* amorphous form of InGaZnO4, O atom (bonded to 1 In, 1 Ga and 1 Zn; to 2 Ga and 1 Zn without the defect; 3.05 Å from the defect) at an O vacancy holding one H (charge -1; as H on metal; the missing O was bonded to 1 In, 2 Ga and 1 Zn; nearest metals Ga at 1.8 Å, Ga at 2.1 Å, In at 2.3 Å, Zn at 2.4 Å and In at 3.7 Å): r2SCAN (remark: not checked against measurements; a learned potential made the glass; metals trap two of the electrons, and in HSE06 such forms are almost never as stable as charge +1; without the cell's charged background, about 0.2 eV higher per unit of positive charge; with the core hole its sign may differ) initial-state O 1s core-level shift (CLS) from the mean O binding energy in the defect-free film -0.48 eV, change in the atom's initial-state O 1s binding energy on introducing the defect -0.33 eV
* amorphous InGaZnO_x (In/Ga/Zn molar ratio 2/1/1), Ga atom (bonded to 4 O; 2.78 Å from the defect) at an O vacancy holding two H (charge 0; as two H on metals; the missing O was bonded to 1 In, 1 Ga and 1 Zn; nearest metals Zn at 1.5 Å, Ga at 2.0 Å, In at 2.2 Å, Ga at 2.8 Å and Zn at 3.7 Å): HSE06 on r2SCAN geometries (remark: such values missed their lab check; a learned potential made the glass) ⁷¹Ga quadrupole coupling constant (C_Q) -22.7 MHz
* fluorinated m-ZrO2(-111), F areal density 18.0 × 10¹⁴ cm⁻², reaction Zr* + 4 F* + Hhfac(g) → Zr vacancy + ZrF3(hfac)(g) + HF(g) at a top Zr atom (originally bonded to already come out onto the surface, 6.4 Å from its site, and has 6 F), 1.33 nm² cell of a rebuilt version of the surface: HSE06-D3(BJ)//r2SCAN+rVV10 (remark: r2SCAN+rVV10 missed its lab check on which materials etch; the surface has many rebuilt forms, and lower ones may exist; the surface is metastable, as it has a lower form) energy change of the overall reaction per etched atom 2.39 eV
* amorphous SiO2 with 4.1 OH/nm², bis(ethylcyclopentadienyl)ruthenium adsorbed on a full inhibitor layer of 2,2,6,6-tetramethyl-3,5-heptanedione (enol) (bound by Hthd + OH* → C11H19O2* + H2O; 1.4 per nm²), less one molecule per cell,, 1.45 nm² supercell: r2SCAN+rVV10 (remark: not checked against measurements; one patch of a glass that a learned potential made; the slab has a lower form) molecular E_ads, negative for exothermic adsorption -0.99 eV
* the gas-phase oxidative addition RhCp + SiH2Cl2 → Rh(SiH2Cl)CpCl: ωB97X-D3(BJ) ΔS_TS (298 K, 1 bar, singlet, step 2 of 2, vs. separated reactants) -178.1 J/(mol K), ZPE(TS) − ΣZPE(separated reactants) for step 2 of 2 on the singlet path 3.8 kJ mol⁻¹
* gas-phase reaction MoO2F2 + NH3 → MoO2F(NH2) + HF: PBE0-D3(BJ) (remark: not checked against measurements; the saddle lies below the separated products; the barrier from the reactants' complex may be much higher) single-step enthalpy barrier at 298 K from separated reactants 35.6 kJ mol⁻¹, S(TS) − ΣS(separated reactants) at 298 K and 1 bar, one step -145 J/(mol K)
* adsorbate-free W(110), O atom (bonded to C, and to W of the surface) of intact adsorbed CO, surface concentration Γ = 0.88 nm⁻²: RPBE ΔSCF on r2SCAN+rVV10 geometries (remark: not checked against measurements) O 1s binding energy shift relative to O bonded to C in gas-phase CO (work function of the adsorbate-free surface added) -6.86 eV
* the reaction AlHCl* → AlH* + Cl* on Rh(111): harmonic transition-state theory on optB88-vdW//rev-vdW-DF2 (remark: the same calculation in rev-vdW-DF2 missed its lab check on barriers; a bond is so stretched that an adsorbate may be little more than its pieces; the barrier may be far too high, as the path may not begin at the reactant's lowest pose) log₁₀ of the forward rate constant k_f (s⁻¹) at 200 °C 2.4, log₁₀ of the forward rate constant k_f (s⁻¹) at 300 °C 4.1, log₁₀ of the forward rate constant k_f (s⁻¹) at 400 °C 5.3
* clean Si(001)-2×1 with one Sb atom at the nearest top-layer site of the same type, not bonded to the site, reaction Si2H6(g) → Si2H5* + H* (dissociative adsorption) at the two atoms of one dimer (bare Si and bare Si), 2.36 nm² surface cell: RPBE//r2SCAN+rVV10 (remark: r2SCAN+rVV10 missed its lab check on barriers) activation energy from the adsorbed state 0.23 eV, apparent barrier referenced to separated reactants 0.33 eV, ΔE‡_rev 2.00 eV, ΔE‡_overall, largest rise from any state to a subsequent one 0.33 eV
* dissociation of adsorbed HfNBr2 into adsorbed HfBr2 and N on Hf/N-terminated HfN(100): rev-vdW-DF2 (remark: this method puts whole depositions too far uphill; the program warned about an electronic state) reaction energy relative to isolated adsorbed species, without coadsorbate interactions 2.45 eV
* isolated neutral Xe–La diatomic system, lowest-energy state found, separate α and β spatial orbitals: scalar-relativistic CCSD(T) (remark: unlike r2SCAN's) difference between the numbers of majority- and minority-spin electrons at 3 Å 1, difference between the numbers of majority- and minority-spin electrons at 3.25 Å 1, difference between the numbers of majority- and minority-spin electrons at 3.5 Å 1, difference between the numbers of majority- and minority-spin electrons at 3.75 Å 1
* clean (110) surface of molybdenum, one impact of a neutral 25 eV F atom, incidence ⊥ surface, top-layer Mo 0.87 Å off the incident axis, another Mo 0.84 Å off it at depth 2.1 Å, slab T = 0 K, depth from the top host atom (+ below, − above): r2SCAN molecular dynamics (remark: one trajectory, not a mean) projectile nearest-neighbour distance after 21.7 fs 1.62 angstrom, projectile nearest-neighbour distance after 27.5 fs 1.48 angstrom, projectile nearest-neighbour distance after 33.2 fs 1.94 angstrom, projectile nearest-neighbour distance after 38.4 fs 2.35 angstrom, projectile nearest-neighbour distance after 48.9 fs 2.66 angstrom, projectile nearest-neighbour distance after 54.3 fs 2.94 angstrom
* alpha-quartz GeO2 [P3121], vacancy of O next to a vacancy of O, charge +1, spin 1/2, about C1 symmetry, nucleus: O with 2 Ge at 1.73 to 1.77 Å, 3.55 Å from the atom with the most spin: HSE06 (remark: this charge is never the stable one) ¹⁷O Fermi contact term -19.1 MHz, electron–nuclear dipolar coupling constant T for ¹⁷O (A∥ = A_iso + 2T) -3.73 MHz, e²qQ/h for ¹⁷O -7.88 MHz, electric field gradient asymmetry parameter 0.44, Voronoi spin population of the atom 0.021 electrons, local s-channel spin population (PAW-sphere projection) 0.002 electrons
* Fe2P-type Ni2P, DFT-r2SCAN optimised crystal structure: HSE06 + Boltzmann transport with a constant mean free path (remark: the same calculation in r2SCAN missed its lab check; a component's sign depends on the scattering that is assumed) 295 K ordinary Hall coeff. (low field, B along a, − for electrons, + for holes) 2.02 ×10⁻¹⁰ m³/C, R_H (ordinary, B → 0, B ∥ c, T = 295 K, negative if electron-like) 0.748 ×10⁻¹⁰ m³/C, low-field ordinary Hall constant at 295 K, averaged over field directions (positive if hole-like) 1.59 ×10⁻¹⁰ m³/C
* clean (111) surface of platinum, one impact of a neutral 14.3 eV Xe atom, angle to normal: 45°, impact parameters: 1.61 Å and 1.20 Å (two top-layer Pt atoms), slab temperature: 0 K: r2SCAN molecular dynamics (remark: one trajectory, not a mean) final kinetic energy of the remaining atoms after 339 fs 2.58 eV, rise in the system's potential energy when the run ends at 339 fs 1.68 eV, total energy absorbed by the damping that represents the bulk at the final time of 339 fs 2.00 eV
* WSi2 [I4/mmm, tetragonal], freestanding 0.68 nm thick membrane with (110) surface orientation, made, number of atomic layers N = 3: PBEsol on rescaled r2SCAN geometries DOS at E_F 0.879 states/(eV atom)